Calculated properties

Hf<sub>0.5</sub>Zr<sub>0.5</sub>O<sub>2</sub> in the tetragonal P42/nmc phase with 12.5% titanium substitution on the cation sublattice (in-plane lattice fixed to the polar phase's (001) plane at -2% biaxial strain, most stable orientation of this phase, one Hf<sub>14</sub>Zr<sub>14</sub>Ti<sub>4</sub>O<sub>64</sub> special quasirandom structure) was studied in r2SCAN+rVV10 (remark: this method missed its lab check; the tetragonal cell is distorted, and is tetragonal only on average), where its ε<sub>r</sub>^S (static, mean) equals 34.1, its out-of-plane static dielectric constant at fixed strain, with the fourfold axis along the film normal equals 19.7, its lowest eigenvalue of the clamped static dielectric tensor equals 19.5, its intermediate principal clamped static permittivity ε^S equals 34.7 and its highest principal static relative permittivity at constant strain equals 48.0. Within HSE, tetragonal (P42/nmc) Hf0.25Zr0.75O2 with La on 12.5% of the cation sites and compensating vacancies on 3.12% of the O sites (stress-free, one quasi-random Zr21Hf7La4O62 cell) (remark: the same calculation in r2SCAN+rVV10 missed its lab check; the tetragonal cell is distorted, and is tetragonal only on average) is found to have an ε<sub>r</sub>^S (static, mean) of 40.7, a lowest eigenvalue of the clamped static dielectric tensor of 29.9, an intermediate principal clamped static permittivity ε^S of 36.9 and a highest principal static relative permittivity at constant strain of 55.4. monoclinic P21/c HfO<sub>2</sub> co-doped with Sc (3.12%) and P (3.12%) on the cation sublattice (fully relaxed, single Hf<sub>30</sub>ScPO<sub>64</sub> SQS) was studied in r2SCAN+rVV10, where its ε<sub>r</sub>^S (static, mean) equals 16.9, its lowest eigenvalue of the clamped static dielectric tensor equals 14.5, its intermediate principal clamped static permittivity ε^S equals 17.3 and its highest principal static relative permittivity at constant strain equals 18.9. Sc,W-codoped polar orthorhombic ZrO<sub>2</sub> (Pca2₁) with 12.5% Sc and 6.25% W on the cation sites (fully relaxed, single Zr<sub>26</sub>Sc<sub>4</sub>W<sub>2</sub>O<sub>64</sub> SQS) was studied in DFT-LDA, where its ε<sub>r</sub>^S (static, mean) equals 25.6, its static k value along the long a-axis at fixed strain equals 21.8, its static dielectric constant along b at fixed strain equals 28.0 and its ε<sub>cc</sub>(0) at fixed strain, c being the polar axis equals 27.1.